Simulation summary

PBEsol gives the band of the C-O stretch of O bonded to C and two W (the lower in wavenumber of 2 such; one mode per cell) at the reacting site after the step Mo(CO)6 → Mo(CO)5* + CO* on clean W(110) (1.1 nm² surface cell) (remark: not checked against measurements; the product may have lower forms) an infrared intensity (per cell, field normal to the surface) of 0.5 km/mol.

PBEsol predicts that the band of the bend of OH bonded to two Hf (the lower in wavenumber of 2 such; 3 modes per cell) at the reacting site before the step O-H* + TiCl4 → O-TiCl3* + HCl on hydroxylated monoclinic HfO2(-111), with 2.3 terminal OH and 2.3 bridging OH per nm² (1.3 nm² cell) (remark: not checked against measurements) has an infrared intensity (per cell, field normal to the surface) of 62 km/mol.

r2SCAN+rVV10 predicts that the band of the bend of CH bonded to two C and Ru (mixed with the C-C stretch of CH bonded to two C and Ru; the 3rd highest in wavenumber of 5 such; 2 modes per cell) at the reacting site before the step O-Ru(C5H5)* + HCOOH → O-Ru(O2CH)* + CpH (earlier: RuCp2 binds at O-H and loses Cp as CpH) on α-cristobalite SiO2(101) with 4.9 single silanols per nm² (1.6 nm² cell) (remark: not checked against measurements) has an infrared intensity (per cell, field normal to the surface) of 8.4 km/mol.

r2SCAN+rVV10 gives the band of the symmetric B-H stretch of BH2 bonded to Ge (one mode per cell) at the reacting site after the step BH3(g) → BH2* + H* (at two bonded surface atoms (bare Ge and bare Ge)) on otherwise H-covered Si(110) (1.3 nm² cell) (remark: not checked against measurements; the product may have lower forms) an infrared intensity (per cell, field normal to the surface) of 33 km/mol.

PBEsol predicts that the band of the symmetric N-H stretch of weakly hydrogen-bonded NH2 bonded to Si (4 modes per cell) at the reacting site before the step N-H* + HfCl4 → N-HfCl3* + HCl on (0001) surface of β-Si$_3$N$_4$ bearing 6.0 NH$_2$ and 6.0 NH per square nanometer (1.5 nm² surface cell) (remark: not checked against measurements; rough, from few k-points) has an infrared intensity (per cell, summed over both in-plane directions) of 950 km/mol.

PBEsol predicts that the band of the rock of CH3 bonded to C (mixed with the O-C stretch of CH2 bonded to C and O; C-C stretch of CH3 bonded to C; the 2nd highest in wavenumber of 3 such; 3 modes per cell) at the reacting site after the step O-H* + Si(OEt)4 → O-Si(OEt)3* + EtOH on amorphous InGaZnO4 with 6.9 OH per nm² (1.2 nm² cell) (remark: not checked against measurements; one small patch, and a learned potential made the glass; the product may have lower forms; rough, from few k-points) has an infrared intensity (per cell, summed over both in-plane directions) of 300 km/mol.

PBEsol gives the band of the antisymmetric deformation of CH3 bonded to C (one mode per cell) at the reacting site before the step Et* → CH2=CH2* + H* (earlier: Et is adsorbed alone) on clean Mo(110) (1.1 nm² surface cell) (remark: not checked against measurements) an infrared intensity (per cell, field normal to the surface) of 0.0 km/mol.

r2SCAN+rVV10 gives the band of the rock of PH2 bonded to Si (one mode per cell) at the reacting site after the step PH3(g) → PH2* + H* (at the two atoms of one dimer (bare Si and bare Si)) on adsorbate-free Si$_{0.25}$Ge$_{0.75}$(001)-2×1 (2.5 nm² surface cell) (remark: not checked against measurements; the product may have lower forms) an infrared intensity (per cell, field normal to the surface) of 1.6 km/mol.

PBEsol gives the band of the skeletal bend at CH bonded to two C and N (mixed with the rock of CH3 bonded to C; the 2nd highest in wavenumber of 3 such; one mode per cell) at the reacting site after the step SiH3(NiPr2) → SiH3* + NiPr2* on clean Ru(0001) (1.0 nm² surface cell) (remark: not checked against measurements; the product may have lower forms) an infrared intensity (per cell, field normal to the surface) of 0.0 km/mol.